Simulation summary

Crystal & Case & Functional & Remark & Result \\
\hline
amorphous SiO2 film surface with an areal OH density of 4.1/nm² & reaction [C2H3O2]* + Ru(EtCp)(NC4H4) → EtCp* + [C2H3O2]Ru(NC4H4) (Ru(EtCp)(NC4H4) = (ethylcyclopentadienyl)(pyrrolyl)ruthenium) at a full inhibitor layer of acetic acid (bound by AcOH + OH* → C2H3O2* + H2O; 3.4 per nm²), less one molecule per cell,, 1.45 nm² cell, gas at 10 Pa & transition-state theory on r2SCAN+rVV10 & not checked against measurements; from a constrained structure, not a true saddle; one patch of a glass that a learned potential made; the slab has a lower form; with estimated vibrations & log10(r_net / s⁻¹) per site at 150 °C, competing reactions neglected -32.6; log10(r_net / s⁻¹) per site at 250 °C, competing reactions neglected -26.7; log10(r_net / s⁻¹) per site at 350 °C, competing reactions neglected -22.7 \\
pristine Ru(0001) & reaction Ru(dmbd)(CO)3 → C9H9O3Ru* + H* (by C-H scission; Ru(dmbd)(CO)3 = tricarbonyl(2,3-dimethylbutadiene)ruthenium) at a full inhibitor layer of butanal (bound by butanal → C4H7O* + ½ H2; 3.8 per nm²), less one molecule per cell,, 1.57 nm² cell, gas at 10 Pa & transition-state theory on optB88-vdW//r2SCAN+rVV10 & not checked against measurements; assumes that the H is carried off; with estimated vibrations & log10(r_net / s⁻¹) per site at 150 °C, competing reactions neglected -2.5; log10(r_net / s⁻¹) per site at 250 °C, competing reactions neglected -2.6; log10(r_net / s⁻¹) per site at 350 °C, competing reactions neglected -2.6 \\
(0001) facet of wurtzite-type ZnO bearing 5.6 bridging hydroxyl (OH) groups per square nanometer & reaction BuSH → SBu* + H* (by S-H scission; BuSH = butanethiol), 1.08 nm² cell, gas at 10 Pa & transition-state theory on HSE06-D3(BJ)//r2SCAN+rVV10 & r2SCAN+rVV10 missed its lab check on sticking probabilities; includes a rearrangement of the surface; no saddle was found; other bonds change too; the polar slab has an unscreened field; the product can fall back, so it assumes a further step that takes 1 s & log10(r_net / s⁻¹) per site at 150 °C, competing reactions neglected 4.4; log10(r_net / s⁻¹) per site at 250 °C, competing reactions neglected 4.4; log10(r_net / s⁻¹) per site at 350 °C, competing reactions neglected 2.7; log10(r_net / s⁻¹) per site at 450 °C, competing reactions neglected 0.4 \\
pristine Cu(111) & reaction HCOOH → CHO2* + H* (by C-H scission), 0.88 nm² cell, gas at 10 Pa & transition-state theory on r2SCAN+rVV10 & this method missed its lab check on sticking probabilities; assumes that the H is carried off; with estimated vibrations & log10(r_net / s⁻¹) per site at 150 °C, competing reactions neglected -3.2; log10(r_net / s⁻¹) per site at 250 °C, competing reactions neglected -2.3; log10(r_net / s⁻¹) per site at 350 °C, competing reactions neglected -1.7; log10(r_net / s⁻¹) per site at 450 °C, competing reactions neglected -1.3 \\
amorphous HfO2 film surface with an areal OH density of 6.7/nm² & reaction O-H* + HfCl4 → O-HfCl3* + HCl at a full inhibitor layer of pyrrole (bound by pyrrole + OH* → C4H4N* + H2O; 3.3 per nm²), less one molecule per cell,, 1.19 nm² cell, gas at 10 Pa & transition-state theory on HSE06-D3(BJ)//r2SCAN+rVV10 & not checked against measurements; one patch of a glass that a learned potential made; with estimated vibrations & log10(r_net / s⁻¹) per site at 150 °C, competing reactions neglected -4.5; log10(r_net / s⁻¹) per site at 250 °C, competing reactions neglected -1.1; log10(r_net / s⁻¹) per site at 350 °C, competing reactions neglected 1.2 \\
amorphous Al2O3 film surface with an areal OH density of 7.2/nm² & reaction [C4H12NSi]* + Mo(CO)6 → [C4H12NSi]Mo(CO)5* + CO at a full inhibitor layer of bis(dimethylamino)dimethylsilane (bound by SiMe2(NMe2)2 + H* → SiC4H12N* + C2H7N; 1.8 per nm²), less one molecule per cell,, 1.11 nm² cell, gas at 10 Pa & transition-state theory on r2SCAN+rVV10 & not checked against measurements; one patch of a glass that a learned potential made; the slab has a lower form; with estimated vibrations & log10(r_net / s⁻¹) per site at 150 °C, competing reactions neglected -11.0; log10(r_net / s⁻¹) per site at 250 °C, competing reactions neglected -9.0; log10(r_net / s⁻¹) per site at 350 °C, competing reactions neglected -7.6 \\
a-Si3N4 with 4.3 NH2/nm² and 4.3 NH/nm² & reaction NH2* + nPrCOOH → C4H7O2* + NH3 (nPrCOOH = butanoic acid), 1.16 nm² cell, gas at 10 Pa & transition-state theory on rev-vdW-DF2//r2SCAN+rVV10 & this method missed its lab check on sticking probabilities; its edge-sharing tetrahedra may be unusually reactive; one patch of a glass that a learned potential made; the slab has a lower form & log10(r_net / s⁻¹) per site at 150 °C, competing reactions neglected -0.6; log10(r_net / s⁻¹) per site at 250 °C, competing reactions neglected -0.7; log10(r_net / s⁻¹) per site at 350 °C, competing reactions neglected -0.7; log10(r_net / s⁻¹) per site at 450 °C, competing reactions neglected -0.7 \\
Cu2O(100) with 5.6 bridging OH per nm² (a model of copper's native oxide), carrying the product of Mo(CO)6 → Mo(CO)5* + CO & reaction Mo(CO)5* + H2 → Mo(CO)5(H2) (which leaves the surface), 1.43 nm² cell, gas at 10 Pa & transition-state theory on rev-vdW-DF2//r2SCAN+rVV10 & not checked against measurements; a structure isn't fully relaxed; an upper limit; the final products' energy is unknown & log10(r_net / s⁻¹) per site at 150 °C, competing reactions neglected -4.5; log10(r_net / s⁻¹) per site at 250 °C, competing reactions neglected -2.9; log10(r_net / s⁻¹) per site at 350 °C, competing reactions neglected -1.8; log10(r_net / s⁻¹) per site at 450 °C, competing reactions neglected -1.0 \\
pristine W(110) & reaction SiPh(OMe)3 → C9H13O3Si* + H* (by C-H scission; SiPh(OMe)3 = trimethoxy(phenyl)silane), 1.13 nm² cell, gas at 10 Pa & transition-state theory on r2SCAN+rVV10 & this method missed its lab check on sticking probabilities; assumes that the H is carried off; crowded by its periodic images; with estimated vibrations & log10(r_net / s⁻¹) per site at 150 °C, competing reactions neglected 3.2; log10(r_net / s⁻¹) per site at 250 °C, competing reactions neglected 4.2; log10(r_net / s⁻¹) per site at 350 °C, competing reactions neglected 4.2; log10(r_net / s⁻¹) per site at 450 °C, competing reactions neglected 4.1 \\
bare Mo(110) & reaction Ru(EtCp)2 → C14H17Ru* + H* (by C-H scission; Ru(EtCp)2 = bis(ethylcyclopentadienyl)ruthenium) at a full inhibitor layer of ethanol (bound by EtOH → C2H5O* + ½ H2; 5.9 per nm²), less one molecule per cell,, 1.54 nm² cell, gas at 10 Pa & transition-state theory on r2SCAN+rVV10 & not checked against measurements; assumes that the H is carried off; the reference layer relaxed to a lower form; with estimated vibrations & log10(r_net / s⁻¹) per site at 150 °C, competing reactions neglected -4.3; log10(r_net / s⁻¹) per site at 250 °C, competing reactions neglected -3.8; log10(r_net / s⁻¹) per site at 350 °C, competing reactions neglected -3.4 \\
amorphous Ta2O5 film surface with an areal OH density of 4.7/nm² & reaction C4H12NOSi* + H2 → C4H13NOSi + H* at a full inhibitor layer of bis(dimethylamino)dimethylsilane (bound by SiMe2(NMe2)2 + H* → SiC4H12N* + C2H7N; 3.1 per nm²), 1.27 nm² cell, gas at 10 Pa & transition-state theory on HSE06-D3(BJ)//r2SCAN+rVV10 & r2SCAN+rVV10 missed its lab check on layers' densities and losses; an unconfirmed saddle; one patch of a glass that a learned potential made; the loss may only thin the layer; the slab has a lower form; with estimated vibrations & log10(r_net / s⁻¹) per site at 150 °C, competing reactions neglected -17.9; log10(r_net / s⁻¹) per site at 250 °C, competing reactions neglected -12.8; log10(r_net / s⁻¹) per site at 350 °C, competing reactions neglected -9.5; log10(r_net / s⁻¹) per site at 450 °C, competing reactions neglected -7.3 \\
Si(100)-(2×1), with one H on each dimer atom & reaction [C4H9O3P]H* + Hf(NMe2)4 → [C4H9O3P]Hf(NMe2)3* + HNMe2 (Hf(NMe2)4 = tetrakis(dimethylamido)hafnium) at a full inhibitor layer of butylphosphonic acid (bound by BuPO3H2 + H* → PC4H10O3* + H2; 5.1 per nm²), less one molecule per cell,, 1.18 nm² cell, gas at 10 Pa & transition-state theory on optB88-vdW//r2SCAN+rVV10 & not checked against measurements; with estimated vibrations & log10(r_net / s⁻¹) per site at 150 °C, competing reactions neglected -11.4; log10(r_net / s⁻¹) per site at 250 °C, competing reactions neglected -10.4; log10(r_net / s⁻¹) per site at 350 °C, competing reactions neglected -9.7 \\